Simulation summary

formula & symmetry & system & functional & remark & electron band mass [m_e] \\
\hline
C$_{6}$H$_{14}$N$_{8}$NiO$_{2}$ & No. 14 & at 4 GPa & mTASK & doubtful & 1.93 \\
La2PbI2 & R-3m & +1% biaxial strain in the (001) plane & r2SCAN+rVV10 & doubtful & 0.39 \\
In$_{3}$Al$_{3}$P$_{2}$As$_{4}$ & No. 156 & +1.5% (0001) biaxial strain, out-of-plane dimension fixed & DFT-r2SCAN & - & 0.08 \\
Cs$_{2}$Tl$_{3}$I$_{2}$Br$_{3}$ & No. 12 & - & DFT (LDA) & - & 0.72 \\
carbon bisulfide & No. 136 & +1.5% equibiaxial strain in (001) & rVV10 & doubtful & 1.04 \\
PdPtSe$_{2}$O$_{6}$ & No. 2 & - & DFT (LDA) & - & 1.45 \\
C$_{24}$H$_{16}$S$_{2}$ & No. 14 & - & DFT (LDA) & - & 2.07 \\
ZnAlNO & No. 26 & - & DFT-PBEsol & - & 0.25 \\
InScAl$_{2}$N$_{4}$ & No. 119 & - & DFT-r2SCAN & - & 0.53 \\
Rb$_{3}$KIn$_{4}$Bi$_{4}$H$_{4}$ & No. 160 & lattice parameters set to Rb$_{3}$KIn$_{4}$Sb$_{4}$H$_{4}$ values & DFT-r2SCAN & - & 0.04 \\
C$_{30}$H$_{20}$OS & No. 2 & - & rVV10 & - & 2.37 \\
hexagonal LiO & P63/mmc & - & GLLB-SC & - & 1.02 \\
NaBrI$_{6}$ & No. 166 & - & DFT-r2SCAN & - & 0.21 \\
Sn$_{3}$Bi$_{6}$Te$_{11}$Se & No. 8 & - & rev-vdW-DF2 & - & 0.12 \\
Pb3Hg2S4Se & I-4m2 & - & v2-sregTM & - & 0.66 \\
Ca$_{2}$Ag$_{2}$Bi$_{2}$Se$_{3}$S$_{3}$ & No. 6 & lattice parameters set to Sr$_{2}$Ag$_{2}$Bi$_{2}$Se$_{3}$S$_{3}$ values & DFT-r2SCAN & - & 0.32 \\